Simulation summary

hybrid DFT (HSE06) run on Cu₂MgPd₃ (#164) finished: N(E) within ~0.2 eV of EF = 0.157 states/eV per atom